First-principles data

| crystal | symmetry | functional | remark | result |
|---|---|---|---|---|
| ferrielectric CuInP₂S₆ | - | r2SCAN+rVV10 and r2SCAN | signs depend on the cell's orientation | piezoelectric stress coefficient (e11) 0.15 C/m²; piezoelectric stress coefficient (e12) -0.13 C/m²; piezoelectric stress coefficient (e13) 0.04 C/m²; piezoelectric stress coefficient (e15) 0.06 C/m²; piezoelectric stress coefficient (e24) 0.05 C/m²; piezoelectric stress coefficient (e26) -0.15 C/m² |
| tetragonal Ba₄SnTe₅ (barium tin telluride) | I4, No. 79 | r2SCAN+rVV10 | - | mean phonon frequency (Ba) 82 cm-1; mean phonon frequency (Sn) 66 cm-1; mean phonon frequency (Te) 81 cm-1 |